[r²SCAN] HfZrO4 (space group P21), Rh on Hf's site, an ordered alloy: shortest Rh–O bond length, q = +3 = 1.88 Å, Rh off-site displacement, q = +3 = 0.10 Å, shortest Rh–O bond length, q = +2 = 1.86 Å, Rh off-site displacement, q = +2 = 0.33 Å, shortest Rh–O bond length, q = -1 = 2.02 Å, Rh off-site displacement, q = -1 = 0.35 Å